DFT results

Q: What does r²SCAN+D3(BJ) give for a neutral V(Br) center in NbCl2BrI in Immm, #71 (30-site supercell)?
A: The mean radial shift ⟨Δr⟩ of the defect's first neighbours (negative if inward) is 0.480 angstrom and the greatest distance moved by any host atom is 0.548 angstrom.

Q: What does r²SCAN give for a neutral O vacancy (site 1 of 4) in HgB4O7 in Pmn21 (48-atom cell)?
A: The mean radial shift ⟨Δr⟩ of the defect's first neighbours (negative if inward) is 0.527 angstrom and the greatest distance moved by any host atom is 0.536 angstrom.

Task: estimate the r²SCAN result for a neutral Ag(Ge) center in AlAgGeSe4 in I-4, #82 (35-site supercell).
Answer: mean radial shift ⟨Δr⟩ of the defect's first neighbours (negative if inward) 0.188 angstrom and greatest distance moved by any host atom 0.310 angstrom

Q: What does r²SCAN give for a neutral Ge(Cd) center in copper cadmium germanium selenide in Pc, #7 (32-site supercell)?
A: The mean radial shift ⟨Δr⟩ of the defect's first neighbours (negative if inward) is 0.054 angstrom and the greatest distance moved by any host atom is 0.330 angstrom.

Q: What does r²SCAN give for a neutral Te vacancy (site 6 of 6) in BeHg2Te3 in P3m1 (36-atom cell)?
A: The mean radial shift ⟨Δr⟩ of the defect's first neighbours (negative if inward) is -0.342 angstrom and the greatest distance moved by any host atom is 2.796 angstrom.

Q: What does r²SCAN+D3(BJ) give for a neutral Te(Sc) center (site 2 of 2) in Bi3Sc2SbTe9 in P1, #1 (30-site supercell)?
A: The mean radial shift ⟨Δr⟩ of the defect's first neighbours (negative if inward) is 0.202 angstrom and the greatest distance moved by any host atom is 0.427 angstrom.

Task: estimate the HSE result for a neutral Zn-on-Cd antisite (site 3 of 3) in Cd3ZnSSe3 in Pm (32-atom cell).
Answer: mean radial shift ⟨Δr⟩ of the defect's first neighbours (negative if inward) -0.149 angstrom and greatest distance moved by any host atom 0.156 angstrom

Q: What does r²SCAN give for a neutral Ta-on-Ru antisite (next to 2 Ta and 6 Ti) in Ti5TaRu6 in Immm (24-atom cell)?
A: The mean radial shift ⟨Δr⟩ of the defect's first neighbours (negative if inward) is 0.015 angstrom and the greatest distance moved by any host atom is 0.029 angstrom.

Q: What does r²SCAN give for a neutral V(Sc) center (5-fold site) in Pd2Sc3 in R-3, #148 (30-site supercell)?
A: The mean radial shift ⟨Δr⟩ of the defect's first neighbours (negative if inward) is -0.208 angstrom and the greatest distance moved by any host atom is 0.483 angstrom.

Task: estimate the r²SCAN result for a neutral V(Al) center in AlMg4Ca5 in P4/mmm, #123 (40-site supercell).
Answer: mean radial shift ⟨Δr⟩ of the defect's first neighbours (negative if inward) -0.015 angstrom and greatest distance moved by any host atom 0.152 angstrom

Task: estimate the HSE result for a neutral S(Ni) center (site 2 of 2) in Ni3Rb2S4 in Fmmm, #69 (36-site supercell).
Answer: mean radial shift ⟨Δr⟩ of the defect's first neighbours (negative if inward) 0.205 angstrom and greatest distance moved by any host atom 0.237 angstrom

Q: What does HSE give for a neutral Te(S) center in Mg2STe in I-42d, #122 (32-site supercell)?
A: The mean radial shift ⟨Δr⟩ of the defect's first neighbours (negative if inward) is 0.251 angstrom and the greatest distance moved by any host atom is 0.254 angstrom.

Task: estimate the r²SCAN result for a neutral V(Hf) center (site 1 of 2) in ZnHf4C2Sb in P-6m2, #187 (32-site supercell).
Answer: mean radial shift ⟨Δr⟩ of the defect's first neighbours (negative if inward) 0.127 angstrom and greatest distance moved by any host atom 0.222 angstrom

Q: What does r²SCAN give for a neutral V(In) center (site 5 of 7) in In7P5As2 in P1, #1 (28-site supercell)?
A: The mean radial shift ⟨Δr⟩ of the defect's first neighbours (negative if inward) is -0.228 angstrom and the greatest distance moved by any host atom is 0.283 angstrom.

Q: What does r²SCAN give for a neutral Ga(Te) center (site 4 of 4) in Ga4InTe7 in Pmn21, #31 (24-site supercell)?
A: The mean radial shift ⟨Δr⟩ of the defect's first neighbours (negative if inward) is -0.135 angstrom and the greatest distance moved by any host atom is 1.417 angstrom.

Q: What does r²SCAN give for a neutral V(Nb) center (next to 1 Nb and 7 Ta) in Nb3Ta4 in R-3m, #166 (28-site supercell)?
A: The mean radial shift ⟨Δr⟩ of the defect's first neighbours (negative if inward) is -0.147 angstrom and the greatest distance moved by any host atom is 0.225 angstrom.

Q: What does r²SCAN give for a neutral V(Pd) center in CuPdRbF5 in Imma, #74 (32-site supercell)?
A: The mean radial shift ⟨Δr⟩ of the defect's first neighbours (negative if inward) is 0.176 angstrom and the greatest distance moved by any host atom is 1.065 angstrom.

Task: estimate the r²SCAN result for a neutral Nb(Ru) center in Ru2MoNb3 in P4/mmm, #123 (24-site supercell).
Answer: mean radial shift ⟨Δr⟩ of the defect's first neighbours (negative if inward) 0.003 angstrom and greatest distance moved by any host atom 0.055 angstrom

Q: What does r²SCAN give for a neutral Al-on-Fe antisite (next to 1 Al, 9 Fe and 4 Ga) in Fe6Ga2Al in C2/m (27-atom cell)?
A: The mean radial shift ⟨Δr⟩ of the defect's first neighbours (negative if inward) is 0.020 angstrom and the greatest distance moved by any host atom is 0.078 angstrom.

Task: estimate the GGA-PBEsol result for a neutral Ge-on-Pd antisite in Sc3Mn2PdGe3 in Amm2 (36-atom cell) (remark: not the ground state).
Answer: mean radial shift ⟨Δr⟩ of the defect's first neighbours (negative if inward) 0.014 angstrom and greatest distance moved by any host atom 0.101 angstrom

Q: What does r²SCAN give for a neutral Cd-on-Sn antisite in Cd2SnGeAs4 in I-42m (32-atom cell)?
A: The mean radial shift ⟨Δr⟩ of the defect's first neighbours (negative if inward) is -0.031 angstrom and the greatest distance moved by any host atom is 0.092 angstrom.

Task: estimate the r²SCAN result for a neutral V(Pt) center in Pd2PtZr in P4/mmm, #123 (32-site supercell).
Answer: mean radial shift ⟨Δr⟩ of the defect's first neighbours (negative if inward) -0.018 angstrom and greatest distance moved by any host atom 0.043 angstrom

Q: What does r²SCAN give for a neutral Al-on-La antisite in LaY2AlC in P4/mmm (40-atom cell)?
A: The mean radial shift ⟨Δr⟩ of the defect's first neighbours (negative if inward) is -0.377 angstrom and the greatest distance moved by any host atom is 0.377 angstrom.

Task: estimate the r²SCAN result for a neutral V(Zn) center (site 2 of 2) in Zn2BeMgTe4 in P3m1, #156 (32-site supercell).
Answer: mean radial shift ⟨Δr⟩ of the defect's first neighbours (negative if inward) -0.130 angstrom and greatest distance moved by any host atom 0.234 angstrom